Crystal, Space group, System, Functional, Remark, Result
β-gallium oxide, -, "Pb replacing Ga, on the Ga site with 6 O neighbours at a mean 2.00 Å, net spin 0 μB at charge +1 and 1 μB at charge 0", DD-r²SCAN, one charge is never the lowest (negative U), "configuration coordinate displacement ΔQ for the +1/0 transition 2.47 amu^½ Å; largest atom displacement on changing charge state, +1/0 0.19 Å"
diamond (carbon), -, "Al at a substitutional site complexed with H at an interstitial site, net spin 0 μB at charge 0 and 1 μB at charge -1", DFT-r2SCAN, the pair isn't bound at some charges, "configuration coordinate displacement ΔQ for the 0/-1 transition 2.69 amu^½ Å; largest atom displacement on changing charge state, 0/-1 1.09 Å"
silicon, -, "As at a substitutional site complexed with Sb at a substitutional site, net spin 0 μB at charge +2 and 1 μB at charge +1", HISS, the pair isn't bound at some charges, "configuration coordinate displacement ΔQ for the +2/+1 transition 1.43 amu^½ Å; largest atom displacement on changing charge state, +2/+1 0.09 Å"
interstitially incorporated H close to where an amorphous Al₂O₃ film meets bixbyite-phase In₂O₃(001), -, "1.2 Å into the amorphous Al2O3 from interface 1, bonded to 1 O at charge +1, bonded to 2 In at charge -1", DFT-HSE06, one site in one model; a metastable level; its depth differs with its charge; this method missed its lab check; includes rebonding, configuration coordinate displacement ΔQ for the 0/-1 transition 13.6 amu^½ Å
missing oxygen atom near the interface of o-HfO₂(100) on a-SiO₂, -, "1.8 Å into the orthorhombic HfO2 from interface 1, at a site bonded to 3 Hf", DFT-HSE06, one site in one model; this method missed its lab check; includes rebonding, configuration coordinate displacement ΔQ for the 0/-2 transition 8.2 amu^½ Å
ZnTe, F-43m, "vacancy of Te, net spin 1 μB at charge +1 and 0 μB at charge 0", HISS, one charge is never the lowest (negative U), "configuration coordinate displacement ΔQ for the +1/0 transition 13.57 amu^½ Å; largest atom displacement on changing charge state, +1/0 1.32 Å"
HfZrO4, Pc, "W on Hf's site next to interstitial H, net spin 1 μB at charge +2 and 2 μB at charge +1, in a metastable form at charge +2", DFT-HSE06, the pair isn't bound at some charges, "configuration coordinate displacement ΔQ for the +2/+1 transition 1.34 amu^½ Å; largest atom displacement on changing charge state, +2/+1 0.09 Å"
N substituting for O near the a-Al₂O₃/a-InGa₃Zn₂O₈ interface, -, "6.3 Å into the amorphous InGa3Zn2O8 from interface 1, at a site bonded to 1 Ga + 2 In + 1 Zn", DFT-HSE06, one site in one model; one charge is only metastable; the glass itself may hold the carrier; includes a wider rearrangement of the stack; not converged with the cell's size; an unsure charge correction; its depth differs with its charge; this method missed its lab check; includes rebonding, configuration coordinate displacement ΔQ for the +3/+2 transition 48.0 amu^½ Å
4H-silicon carbide, -, "O replacing C complexed with H at an interstitial site, on the quasi-cubic site of C, net spin 1 μB at charge 0 and 0 μB at charge -1, in a metastable form at charge 0", DFT-HSE06, -, "configuration coordinate displacement ΔQ for the 0/-1 transition 4.38 amu^½ Å; largest atom displacement on changing charge state, 0/-1 0.67 Å"
bixbyite indium oxide, Ia3̄, "Ti replacing In complexed with the In vacancy, on the In site with 6 O neighbours at a mean 2.18 Å and the In site with 6 O neighbours at a mean 2.19 Å, net spin 1 μB at charge +1 and 0 μB at charge 0", HISS, one charge is never the lowest (negative U), "configuration coordinate displacement ΔQ for the +1/0 transition 3.46 amu^½ Å; largest atom displacement on changing charge state, +1/0 0.14 Å"
cubic boron nitride, -, "Mg replacing B, net spin 2 μB at charge +1 and 1 μB at charge 0", DD-r²SCAN, -, "configuration coordinate displacement ΔQ for the +1/0 transition 0.50 amu^½ Å; largest atom displacement on changing charge state, +1/0 0.08 Å"
m-hafnium oxide, -, "Sc replacing Hf complexed with the O vacancy, on the O site with 3 Hf neighbours at a mean 2.08 Å, net spin 0 μB at charge +1 and 1 μB at charge 0, in a metastable form at charge 0", HISS, -, "configuration coordinate displacement ΔQ for the +1/0 transition 3.32 amu^½ Å; largest atom displacement on changing charge state, +1/0 0.26 Å"
gallium nitride, -, "O replacing N complexed with the N vacancy, net spin 0 μB at charge +2 and 1 μB at charge +1, in a metastable form at charge +2", DFT-HSE06, the pair isn't bound at some charges, "configuration coordinate displacement ΔQ for the +2/+1 transition 2.78 amu^½ Å; largest atom displacement on changing charge state, +2/+1 0.18 Å"
rhombohedral LaAlO3, R-3c, "Cu on Al's site, net spin 2 μB at charge 0 and 1 μB at charge -1", DFT-HSE06, -, "configuration coordinate displacement ΔQ for the 0/-1 transition 2.15 amu^½ Å; largest atom displacement on changing charge state, 0/-1 0.11 Å"
beta-silicon nitride, P6₃/m, "C replacing Si complexed with the N vacancy, on the N site with 3 Si neighbours at a mean 1.74 Å, net spin 1 μB at charge -2 and 0 μB at charge -3, in a metastable form at charge -2", DFT-HSE06, it has rearranged away from the named sites; the same atoms are lower as another defect, "configuration coordinate displacement ΔQ for the -2/-3 transition 1.68 amu^½ Å; largest atom displacement on changing charge state, -2/-3 0.25 Å"
interstitial H near the interface of amorphous Al2O3 on monolayer MoS2, -, "0.3 Å into the monolayer MoS2 from interface 2, bonded to 1 O at charge +1, bonded to 1 S at charge -1", HSE06+D3(BJ), one site in one model; a metastable level; this method missed its lab check; includes rebonding, configuration coordinate displacement ΔQ for the 0/-1 transition 3.9 amu^½ Å
interstitial H near the interface of nitrided SiO2 on Si0.75Ge0.25(110) strained to Si, -, "0.5 Å into the amorphous SiO2 from interface 1, bonded to 1 N at charge +1, bonded to 1 Si at charge -1", DFT-HSE06, one site in one model; one charge is only metastable; this method missed its lab check; includes rebonding, configuration coordinate displacement ΔQ for the +1/-1 transition 5.5 amu^½ Å
oxygen interstitial (O_i) in the vicinity of the SiO₂–4H-SiC(11̄00) interface, -, "0.0 Å into the 4H-SiC from interface 2, bonded to 1 C + 1 Si at charge +1, bonded to 2 Si at charge -2", DFT-HSE06, one site in one model; the defect moves or rebonds away from this site; this method missed its lab check; includes rebonding, configuration coordinate displacement ΔQ for the 0/-2 transition 12.2 amu^½ Å
zinc oxide, -, "Te replacing O, net spin 0 μB at charge +6 and 1 μB at charge +5", DFT-r2SCAN, the same atoms are lower as another defect; it has rearranged away from the named sites; one charge is never the lowest (negative U); an unsure charge correction, "configuration coordinate displacement ΔQ for the +6/+5 transition 15.71 amu^½ Å; largest atom displacement on changing charge state, +6/+5 1.14 Å"
m-zirconia, -, "Tc replacing Zr, net spin 1 μB at charge -4 and 0 μB at charge -5", DD-r²SCAN, one charge is never the lowest (negative U), "configuration coordinate displacement ΔQ for the -4/-5 transition 1.98 amu^½ Å; largest atom displacement on changing charge state, -4/-5 0.14 Å"
zinc-blende ZnSe, F-43m, "vacancy of Zn, net spin 0 μB at charge 0 and 1 μB at charge -1, in a metastable form at charge -1", DD-r²SCAN, -, "configuration coordinate displacement ΔQ for the 0/-1 transition 13.16 amu^½ Å; largest atom displacement on changing charge state, 0/-1 0.88 Å"
tetragonal strontium titanate, I4/mcm, "Os replacing Ti, net spin 3 μB at charge +1 and 2 μB at charge 0", DFT-r2SCAN, depends on the cell's size; may include a distortion of the host itself, "configuration coordinate displacement ΔQ for the +1/0 transition 1.84 amu^½ Å; largest atom displacement on changing charge state, +1/0 0.08 Å"
anatase (titanium dioxide), -, "Cr replacing Ti, net spin 2 μB at charge +2 and 1 μB at charge +1", DD-r²SCAN, the same atoms are lower as another defect; the spin is unsure, "configuration coordinate displacement ΔQ for the +2/+1 transition 2.32 amu^½ Å; largest atom displacement on changing charge state, +2/+1 0.20 Å"
α-alumina, R3̄c, "C replacing Al complexed with the O vacancy, net spin 2 μB at charge -1 and 1 μB at charge -2", HISS, the same atoms are lower as another defect; it has rearranged away from the named sites, "configuration coordinate displacement ΔQ for the -1/-2 transition 1.55 amu^½ Å; largest atom displacement on changing charge state, -1/-2 0.25 Å"